Simulation summary

r2SCAN+rVV10 gives Sr-substituted polar orthorhombic Hf$_{0.5}$Zr$_{0.5}$O$_{2}$ with Sr on 3.12% of cation sites and 1.56% of the O sites vacant to compensate it ((001) film at -1% biaxial strain, one quasi-random Zr16Hf15SrO63 cell) a Born effective charge Z* of Sr (average) of 2.66 e, a Born effective charge Z* of Hf (average) of 5.23 e, a Born effective charge Z* of Zr (average) of 5.30 e and a Born effective charge Z* of O (average) of -2.63 e.